[LAK ΔSCF on r2SCAN geometries] InGaZnO4 in the amorphous phase, O atom (neighbours Ga at 1.84 Å (which has 4 O), Zn at 1.93 Å (4 O), Zn at 2.04 Å (4 O); 2.97 Å from the defect) at an O vacancy holding one H (charge -1; as H on metal; the missing O was bonded to 1 Ga and 3 Zn; nearest metals Zn at 1.6 Å, Zn at 1.8 Å, Ga at 1.9 Å, Zn at 2.0 Å and In at 3.4 Å) (remark: not checked against measurements; a learned potential made the glass; metals trap two of the electrons, and in HSE06 such forms are almost never as stable as charge +1; without the cell's charged background, about 0.2 eV higher per unit of positive charge): XPS chemical shift ΔEb of the O 1s level relative to its mean in the defect-free film = -0.29 eV
[r2SCAN ΔSCF on r2SCAN+rVV10 geometries] hydroxylated anatase TiO2(001) surface (4.7 terminal OH/nm²), O atom (in C2H4O; bonded to C, and to Ti of the surface) of reacted MeCHO (turned into C2H5O2 (with OH from the slab, on Ti)), at a coverage of 0.78/nm² (remark: not checked against measurements; the real surface's full reconstruction is left out; other products may be lower): core-level O 1s binding-energy shift (relative to O bonded to C in gaseous MeCHO) = -1.94 eV, initial-state part of the O 1s shift (relative to O bonded to C in gaseous MeCHO) = 0.77 eV, final-state (screening) part of the O 1s shift (relative to O bonded to C in gaseous MeCHO) = -2.71 eV
[HSE06 ΔSCF] HfSiO4 on Si(001), O atom (bonded to 1 Si at 1.62 Å and 2 Hf at 2.21 to 2.30 Å; 2.2 Å from the defect's centre; 5.3 Å into the amorphous HfSiO4 from the interface) at an O vacancy (charge 0; 5.7 Å into the amorphous HfSiO4 from the interface) in a stack (remark: atoms' shifts narrowly missed their lab check; one small model of the interface): O 1s binding energy shift relative to the average inside the defect-free amorphous HfSiO4 = -0.57 eV
[PBEsol ΔSCF on r2SCAN+rVV10 geometries] hydroxylated (0001) surface of wurtzite ZnO with 5.6 bridging OH groups per nm², O atom (in C9H21O3Ti; bonded to C and Ti; one of 2 alike) of the adsorbed product of the step O-H* + Ti(OiPr)4 → O-Ti(OiPr)3* + iPrOH, at a coverage of 0.92/nm² (remark: not checked against measurements; the slab has an unscreened polarization field; the product may have lower forms): ΔBE of O 1s with respect to O bonded to C and Ti in isolated gas-phase titanium tetraisopropoxide = -2.98 eV
[LAK ΔSCF on r2SCAN geometries] amorphous In-Ga-Zn-O (In:Ga:Zn = 1:1:2), O atom (neighbours Zn at 2.00 Å (which has 4 O), Zn at 2.02 Å (4 O), Zn at 2.03 Å (4 O), In at 2.17 Å (6 O); 3.62 Å from the defect) at an O vacancy with one H 3.4 Å away (charge -1; as H on metal; the missing O was bonded to 1 Ga and 3 Zn; the metals nearest to the vacant site are Zn at 1.5 Å, Ga at 1.6 Å, Zn at 2.8 Å, Zn at 3.3 Å and Zn at 3.4 Å) (remark: not checked against measurements; a learned potential made the glass; metals trap two of the electrons, and in HSE06 such forms are almost never as stable as charge +1; without the cell's charged background, about 0.2 eV higher per unit of positive charge): XPS chemical shift ΔEb of the O 1s level relative to its mean in the defect-free film = -0.44 eV
[PBEsol ΔSCF on HSE06 geometries] SiO2 on GaN(1-100), O atom (bonded to 1 Si at 1.60 Å and 1 Ga at 1.84 Å with an angle of 129°; 2.9 Å from the defect's centre; 1.0 Å into the amorphous SiO2 from the interface) at an N vacancy (charge -1; 0.6 Å into the GaN from the interface) in a stack (remark: atoms' shifts narrowly missed their lab check; one small model of the interface): O 1s binding energy shift relative to the average inside the defect-free amorphous SiO2 = -2.09 eV, initial-state part of ΔEB(O 1s) w.r.t. the mean EB of interior sites in amorphous SiO2 with the defect absent = -0.92 eV, O 1s final-state shift, referenced to the mean peak position in the interior of the pristine amorphous SiO2 = -1.17 eV
[RPBE ΔSCF on r2SCAN+rVV10 geometries] bare Ir(111), O atom (in C3NiO3; bonded to C; O-C 1.14 Å) of the adsorbed product of the step Ni(CO)4 → Ni(CO)3* + CO*, coverage 0.98 per nm² (remark: not checked against measurements; the product may have lower forms; a charge-transfer final state, so the main line may lie higher): BE(O 1s) + Φ(adsorbate-free surface) − BE(O 1s, O bonded to C in Ni(CO)4 gas) = -2.26 eV
[r2SCAN ΔSCF on r2SCAN+rVV10 geometries] H-covered Ru(0001) (θ = 1 ML, fcc sites), O atom (bonded to S) of intact adsorbed SO2, at a coverage of 0.99/nm² (remark: not checked against measurements; a bond of the surface opens): BE(O 1s) + Φ(adsorbate-free surface) − BE(O 1s, O bonded to S in SO2 gas) = -4.84 eV, O 1s BE shift, initial-state part (adsorbate-free surface WF added, reference: O bonded to S in gas-phase SO2) = -1.33 eV, electronic relaxation part of the work-function-corrected oxygen 1s XPS shift vs. O attached to S in SO2 vapour (Φ of the adsorbate-free surface added) = -3.51 eV
[PBEsol ΔSCF on HSE06 geometries] amorphous SiO2 on amorphous InGaZnO4, O atom (bonded to 1 S at 1.53 Å and 1 Ga at 1.92 Å with an angle of 131°; bonded to the added S; 3.4 Å into the amorphous InGaZnO4 from the interface) at an O vacancy with added S (charge +6; 2.8 Å into the amorphous InGaZnO4 from the interface) in a stack (remark: atoms' shifts narrowly missed their lab check; one small model of the interface; includes a wider rearrangement of the stack; an unsure alignment; atoms move off their sites; the passivant doesn't stay bonded at the defect): O 1s binding energy shift relative to the average inside the defect-free amorphous InGaZnO4 = 2.30 eV, initial-state part of ΔEB(O 1s) w.r.t. the mean EB of interior sites in amorphous InGaZnO4 with the defect absent = 1.68 eV, O 1s final-state shift, referenced to the mean peak position in the interior of the pristine amorphous InGaZnO4 = 0.62 eV
[HSE06 ΔSCF] amorphous ZrO2 on amorphous Al2O3, O atom (bonded to 3 Zr at 1.96 to 2.27 Å; 1.7 Å from the defect's centre; 0.5 Å into the amorphous ZrO2 from the interface) at an O vacancy (charge +2; 0.9 Å into the amorphous Al2O3 from the interface) in a stack (remark: atoms' shifts narrowly missed their lab check; one small model of the interface; includes a wider rearrangement of the stack; atoms move off their sites): O 1s binding energy shift relative to the average inside the defect-free amorphous ZrO2 = 0.36 eV
[HSE06 ΔSCF] amorphous SiO2 on β-Ga2O3(001), O atom (bonded to 3 Ga at 1.82 to 1.95 Å; 5.1 Å into the β-Ga2O3 from the interface) in a stack (remark: atoms' shifts narrowly missed their lab check; one small model of the interface): O 1s core-level shift (CLS) referenced to the mean binding energy within the β-phase Ga2O3 = -0.39 eV
[PBEsol ΔSCF on HSE06+D3(BJ) geometries] HfO2 (amorphous) on MoS2 (monolayer), O atom (bonded to 3 Hf at 2.02 to 2.21 Å; 2.2 Å from the defect's centre; 4.1 Å into the amorphous HfO2 from the interface) at an O vacancy (charge +2; 3.1 Å into the amorphous HfO2 from the interface) in a stack (remark: atoms' shifts narrowly missed their lab check; one small model of the interface): O 1s binding energy shift relative to the average inside the defect-free amorphous HfO2 = 0.72 eV, initial-state part of ΔEB(O 1s) w.r.t. the mean EB of interior sites in amorphous HfO2 with the defect absent = 0.83 eV, O 1s final-state shift, referenced to the mean peak position in the interior of the pristine amorphous HfO2 = -0.11 eV